Task: estimate the rev-vdW-DF2//r²SCAN+rVV10 result for the reaction SnH3* + H* → SnH2* + H2(g) (elimination from an adsorbed fragment; the group's H leaves with the other site's H) at two bonded surface atoms (Si-SnH3 and Si-H) on otherwise H-covered Si(110) (1.25 nm² cell) (remark: not checked against measurements; the path's product lies well above the lowest).
Answer: energy of reaction including desorption of the gaseous product 1.70 eV, ΔEr to the adsorbed state, before desorption 1.60 eV and energy of desorption of the volatile reaction product 0.10 eV

Q: What does HSE06-D3(BJ)//r²SCAN+rVV10 give for the ligand transfer F* + BCl3 → Cl* + BFCl2, which hands Cl to a top Li atom (originally bonded to 5 F) on LiF(100) (1.18 nm² cell) (remark: not checked against measurements)?
A: The ΔE_min of the bound states found relative to the separated reactants is -1.44 eV and the ΔE from the most strongly bound state found to the isolated products is 0.99 eV.

Task: estimate the PBEsol on HSE06 geometries result for substitutional magnesium on the boron site adjacent to a nitrogen vacancy defect in h-BN (at the measured lattice, charge +1, spin 1/2, about Cs symmetry, nucleus: Mg with 3 N at 1.98 to 2.19 Å, part of the defect, 1.98 Å from the atom with the most spin).
Answer: e²qQ/h for ²⁵Mg -7.79 MHz and net unpaired spin inside the atomic Voronoi polyhedron 0.008 electrons

Q: What does r²SCAN-D4 on a saddle from the learned potential OrbMol-v2 give for gas-phase abstraction from Al(C2H5)3 by atomic chlorine to form Al(CH3CH)(C2H5)2 and HCl (remark: not checked against measurements; DFT didn't confirm this saddle)?
A: The doublet transition-state energy without ZPE, relative to the free reactants is -92.6 kJ mol⁻¹.

Q: What does r²SCAN+rVV10//rev-vdW-DF2 give for the reaction Ni(CH2CHCH2)(Cp)* → Ni(Cp)* + CH2CHCH2* on Si-terminated NiSi2(111) precovered with 5.2 I per nm² (supercell area of 1.15 nm²) (remark: the same calculation in rev-vdW-DF2 missed its lab check on clean surfaces' barriers)?
A: The transition-state energy relative to the adsorbed reactant is 0.45 eV.

Task: estimate the LAK on r²SCAN geometries result for P6_3mc ZnO with a substitutional Mn_Zn concentration of 5.9×10²⁰ cm⁻³ (1.39% of Zn sites) (non-SOC calculation, ordered array of neutral impurities, host at its undoped r2SCAN lattice constants) (remark: not checked against measurements; one dopant per cell can't show mixed charge states).
Answer: host-band free-carrier density normalised to the dopant density 0.00

Q: What does TASK give for Sb on Si's site near the interface of nitrided SiO2 on the polar faces of 4H-SiC (3.1 Å into the 4H-SiC from interface 1, the Si face, (0001), of 4H-SiC against nitrided SiO2) (remark: one site in one model; shallow levels aren't counted)?
A: The equilibrium charge state for EF = E_VBM of 4H-SiC is 1 e and the stable charge state for EF at the 4H-SiC conduction band minimum is -1 e.

Q: What does rev-vdW-DF2 give for SiHCl2 adsorbed on Ru/Si-terminated CsCl-type RuSi(110) precovered with 6.2 CO per nm² (supercell area of 0.97 nm²) (remark: this method missed its lab check on clean surfaces)?
A: The formation energy (gas-phase references: HCl, SiH4, H2) is -2.82 eV and the shift in adsorption energy vs. the clean surface (positive if weaker) is 0.28 eV.

Task: estimate the HSE06 result for substitutional titanium on the silicon site adjacent to a native carbon interstitial in 4H-SiC (4H polytype, charge +1, spin 1/2, on the quasi-cubic site of Si, about Cs symmetry, nucleus: Si with 4 C at 1.78 to 1.86 Å, 2.79 Å from the atom with the most spin) (remark: this charge is never the stable one; the isotropic part lacks core polarization).
Answer: ²⁹Si HFC Axx (principal value of smallest magnitude) -44.4 MHz, ²⁹Si principal hyperfine coupling constant (intermediate in magnitude) -44.5 MHz and ²⁹Si HF tensor principal value Aii (largest in magnitude) -78.8 MHz

Q: What does RPBE on rescaled r²SCAN geometries give for a freestanding 1.75-nm-thick (100)-oriented thin film of CoSi in P213, cubic (32 at. layers, each face Co/Si-term. and cut 0.87 Å above next Co/Si layer, ordered N(ads) on top face, 5.2 at./nm², T = 300 K, I ∥ lower-conductance in-plane <100>) (remark: not checked against measurements; functionals differ widely on its moments)?
A: The width-normalized ballistic conductance at ΔEF = -0.2 eV is 4.82 G₀/nm, the width-normalized ballistic conductance at ΔEF = -0.1 eV is 3.99 G₀/nm, the width-normalized ballistic conductance at ΔEF = +0.1 eV is 3.51 G₀/nm and the width-normalized ballistic conductance at ΔEF = +0.2 eV is 3.78 G₀/nm.

Q: What does PBE0-D3(BJ)//ωB97X-D3(BJ) give for the gas-phase dissociative electron attachment e⁻ + Fe(CO)3(py) → Fe(CO)2(py)⁻ + CO (py: pyridine) (remark: not checked against measurements; a ground state's spin is unsure)?
A: The thermodynamic energy threshold E_thr at 0 K is 0.45 eV.

Task: estimate the r2SCAN result for a Ga atom (bonded to 4 O; 2.92 Å from the defect) at an O vacancy holding one H (charge -1; as H on metal; the missing O was bonded to 1 In, 2 Ga and 1 Zn; nearest metals Ga at 1.8 Å, In at 1.9 Å, Ga at 2.3 Å, Zn at 2.3 Å and Ga at 3.5 Å) in amorphous phase of In-Ga-Zn-O with 3:2:1 cation stoichiometry (remark: such values missed their lab check; a learned potential made the glass; metals trap two of the electrons, and in HSE06 such forms are almost never as stable as charge +1; the sign means little, as η is near 1).
Answer: C_Q (e²qQ/h) of ⁷¹Ga 6.1 MHz and η (EFG) 0.92

Q: What does PBE0-D4//rev-vdW-DF2 give for solid Sc(C12H22NO2)3 (C12H22NO2 has SMILES CCC(C=C([O-])C(C)(C)C)=NCCOC) (hypothetical P21/c molecular crystal with 4 formula units in the primitive cell, packing taken from the Er analog) (remark: the same calculation in rev-vdW-DF2 missed its lab check on differences between like compounds)?
A: The static sublimation energy without vibrational contributions is 148.8 kJ mol⁻¹, the estimated sublimation enthalpy ΔH_sub at 298 K (static ΔE_sub − 2RT) is 143.8 kJ mol⁻¹ and the D4 London dispersion contribution to the sublimation energy (no vibrations) is 192.1 kJ mol⁻¹.

Task: estimate the r²SCAN+rVV10 result for a 5-atom Ni cluster on monolayer MoTe2 (lowest heaped or upright form) (remark: an atom lies within the surface).
Answer: closest Ni···Ni contact within the cluster 2.28 Å, minimum distance to surface Te atoms 2.38 Å, cluster charge by Bader (QTAIM) partitioning -0.38 e, cluster net spin magnetic moment from Hirshfeld analysis 0.4 Bohr magnetons and binding energy of the cluster to the surface, relative to the free cluster in the same frozen geometry (positive if bound) 7.38 eV

Q: What does RPBE on rescaled r²SCAN geometries give for a freestanding [110]-oriented nanowire, 1.04 nm in diameter, of TaC in Fm-3m, cubic (24 atoms/cell, cell formula Ta12C12, 300 K, I ∥ wire axis) (remark: not checked against measurements)?
A: The ballistic electrical conductance for a chemical potential shift of -0.2 eV is 8.53 G₀, the ballistic electrical conductance for a chemical potential shift of -0.1 eV is 5.72 G₀, the ballistic electrical conductance for a chemical potential shift of +0.1 eV is 4.65 G₀ and the ballistic electrical conductance for a chemical potential shift of +0.2 eV is 5.17 G₀.

Q: What does r²SCAN+rVV10//rev-vdW-DF2 give for surface decomposition of AlCl₃* to AlCl₂* + Cl* on the Al termination of Ni₂Al₃(101̄1) (remark: the same calculation in rev-vdW-DF2 missed its lab check)?
A: The transition-state energy relative to the adsorbed reactant is 0.53 eV and the transition-state level on the energy profile, with the gas-phase reactant as zero is -2.13 eV.

Task: estimate the r²SCAN+rVV10//rev-vdW-DF2 result for SiH3SiHSiH3 adsorbed on Ni-terminated δ-Ni2Si(100) (axes b < a < c) precovered with 13.4 Si per nm² (1.05 nm² cell) (remark: the same calculation in rev-vdW-DF2 missed its lab check on clean surfaces; the surface itself rearranges).
Answer: reaction energy of formation from gaseous SiH4 and gaseous H2 -1.41 eV

Q: What does r2SCAN give for a Ga atom (bonded to 5 O; 3.83 Å from the defect) (the higher in shift of 2 such) at interstitial H (charge -1; as H on metal; nearest metals Ga at 1.8 Å, In at 1.9 Å, Ga at 2.5 Å, Ga at 2.9 Å and Ga at 3.1 Å) in amorphous In-Ga-O with In:Ga = 2:1 (remark: not checked against measurements; a learned potential made the glass; usually not the lowest form at this charge; without the cell's charged background, about 0.2 eV higher per unit of positive charge; with the core hole its sign may differ)?
A: The ΔEB(Ga 1s, initial state) with respect to the pristine-film Ga average is 0.11 eV and the initial-state contribution to the Ga 1s binding energy shift, referenced to the same atom with no defect present is 0.01 eV.

Task: estimate the HSE06 result for monoclinic Hf0.5Zr0.5O2 (P21/c) alloyed with Mg and Ta at 3.12% and 6.25% of the metal sites, respectively (0 GPa, Zr15Hf14Ta2MgO64 quasirandom supercell, single configuration).
Answer: mean static dielectric constant at fixed strain 18.6, smallest principal value of εr^S (static) 15.6, ε2^S (static, ε1^S ≤ ε2^S ≤ ε3^S, principal values) 19.2 and highest principal static relative permittivity at constant strain 21.0

Task: estimate the PBEsol result for La on Ru's site in a stack of amorphous Al2O3 between Ru(0001) electrodes (in the electrode's outer plane at interface 1, at a site bonded to 1 O + 9 Ru, 10.5×10¹³ per cm²) (remark: one site in one model; not checked against measurements).
Answer: E_form at the electrode EF vs. dhcp La and hcp Ru -0.86 eV

Q: What does r²SCAN+rVV10//rev-vdW-DF2 give for the dissociation of adsorbed Co(CO)3 into adsorbed Co(CO)2 and CO on the Si-terminated CoSi2(111) surface (remark: the same calculation in rev-vdW-DF2 missed its lab check; the barrier may be far too high, as the top wasn't joined to the reactant; no saddle, as the path falls straight to the products)?
A: The activation energy along the proposed path, from the adsorbed reactant is 0.23 eV.

Task: estimate the r²SCAN with half a core hole result for an O atom (neighbours In at 2.08 Å (which has 6 O), In at 2.17 Å (6 O), In at 2.28 Å (5 O), In at 2.29 Å (6 O)) in amorphous In-Zn-O with In:Zn = 5:1 (undefected host, quenched structure no. 7, broadening width 1 eV, energies corrected to reproduce the experimental peak in ZnO) (remark: not checked against measurements; a learned potential made the glass).
Answer: σ_peak (O K-edge absorption, 1st of 3 peaks) 1.28 Mb, O K-edge absorption cross section at the 2nd of 3 peaks 1.01 Mb and absolute height of the 3rd of 3 oxygen K-edge absorption peaks 0.38 Mb

Task: estimate the r²SCAN+rVV10 result for orthorhombic antipolar Hf0.25Zr0.75O2 (space group No. 61, Pbca) containing yttrium on 12.5% of its cation sites and charge-balancing oxygen vacancies on 3.12% of its O sites (0 GPa, Zr21Hf7Y4O62 quasirandom supercell, single configuration).
Answer: volume per cation 34.28 Å3

Task: estimate the DD-r²SCAN result for interstitial H next to interstitial O in bixbyite In2O3 in Ia-3 (net spin 1 μB at charge +2 and 0 μB at charge +1, in a metastable form at charge +2) (remark: the pair isn't bound at some charges; such values missed their lab check).
Answer: vertical transition energy for radiative electron capture, initial charge state +2 1.17 eV

Q: What does r2SCAN give for Si3N4 in P31c (α-Si3N4-type structure, in shear on (0001) along [11-20], other stresses relaxed) (remark: the indices depend on the axes' setting, which may be turned 180° about c from the usual one)?
A: The length of the most stretched Si–N bond at 36.8% shear strain is 2.290 Å and the length of the most stretched Si–N bond at 38.5% shear strain is 2.626 Å.

Q: What does optB88-vdW//rev-vdW-DF2 give for the reaction CH3CH(CH3)OH* → CH3CH(CH3)O* + H* on Ru(0001) precovered with 3.1 Me-amd per nm² (1.59 nm² cell, Me-amd: N,N'-dimethylacetamidinate) (remark: the same calculation in rev-vdW-DF2 missed its lab check on clean surfaces' barriers)?
A: The transition-state energy relative to the adsorbed reactant is 0.79 eV and the transition-state level on the energy profile, with the gas-phase reactant as zero is 0.26 eV.

Q: What does r²SCAN with semicore states give for the 12 Ga atoms in amorphous phase of In-Ga-Zn-O with 4:1:1 cation stoichiometry (melt-quench model no. 5, without defects) (remark: such values missed their lab check; a learned potential made the glass)?
A: The ⁷¹Ga C_Q magnitude averaged over all sites is 15.3 MHz, the average absolute nuclear quadrupole coupling constant (C_Q) of ⁷¹Ga for the 7 sites with 4-fold oxygen coordination is 15.2 MHz and the average absolute nuclear quadrupole coupling constant (C_Q) of ⁷¹Ga for the 5 sites with 5-fold oxygen coordination is 15.3 MHz.

Task: estimate the r2SCAN result for an O atom (bonded to 1 In and 3 Zn; 3.01 Å from the defect) at an O vacancy holding two H (charge 0; as two H on metals; the missing O was bonded to 4 Zn; nearest metals Zn at 1.7 Å, Zn at 2.0 Å, Zn at 2.5 Å, Zn at 3.1 Å and Zn at 3.4 Å) in amorphous In-Zn-O with In:Zn = 1:3 (remark: not checked against measurements; a learned potential made the glass; includes a lasting rearrangement of the glass; with the core hole its sign may differ).
Answer: ΔEB(O 1s, initial state) with respect to the pristine-film O average 0.28 eV and initial-state contribution to the O 1s binding energy shift, referenced to the same atom with no defect present -0.13 eV

Task: estimate the TASK on r²SCAN+rVV10 geometries result for a zero-bias junction of FE Hf0.5Zr0.5O2(001) (Pca2_1) with Ti-terminated TiN(111) on both sides (8 cation planes (ordered alloy), rock-salt TiN under strain to fit the film, abrupt single-domain interfaces, polarization taken relative to cubic fluorite, Pt for the metal of the electrode's first plane at the top interface, polarized away from the top interface) (remark: not checked against measurements; an electrode reconstructed; the film became distorted at an interface; the reference film became distorted at an interface).
Answer: change of the top interface's conduction-band barrier relative to the unmodified interface 1.88 eV

Task: estimate the LDA result for 4-layer GaS with AbbA CaaC AbbA BaaB stacking (bottom-up stacking notation, uppercase anions) (remark: not checked against measurements; the LDA lacks long-range dispersion).
Answer: interlayer binding energy per interface 8.46 meV Å⁻²

Task: estimate the PBEsol result for randomly distributed Co_Cu substitutional defects in CuAl2 in I4/mcm, tetragonal (defect-to-lattice-site ratio 2.9:100, corresponding to 9% of the copper positions).
Answer: theoretical density 4.51 g/cc and relative volume difference from the pristine crystal with the same number of sites (uncertain by 0.5 percentage points or more) -0.8 %

Q: What does transition-state theory on r²SCAN+rVV10 give for the ligand transfer F* + AlCl(CH3)2 → Cl* + AlF(CH3)2, which hands Cl to a top In atom (originally bonded to 6 F; already with 1 Cl in place of as many F) on InF3 (01-12) surface (1.17 nm² supercell) (remark: this method missed its lab check on barriers; a barrierless path may exist; a higher saddle may lie on the way; a lower path may exist; other bonds change too; the barrier may be largely the molecule's release from another site; the products lie above the transition state)?
A: The log10 of the rate coefficient in s⁻¹ for crossing the activation barrier from the adsorbed state, 150 °C is -0.7, the log10 of the rate coefficient in s⁻¹ for crossing the activation barrier from the adsorbed state, 250 °C is 1.8 and the log10 of the rate coefficient in s⁻¹ for crossing the activation barrier from the adsorbed state, 350 °C is 3.5.